DFT results

an intermediate of the gas-phase ligand exchange Ir(acac)(cod) + Al(CH3)3 → Ir(CH3)(cod) + Al(acac)(CH3)2, singlet, with both the old and the new bonds; acac: acetylacetonate, cod: 1,5-cyclooctadiene | ωB97X-D3(BJ) | Al–O separation for the bond created by the reaction 1.85 Å | Mayer bond order (MBO) of the Al–O bond created during the reaction 0.70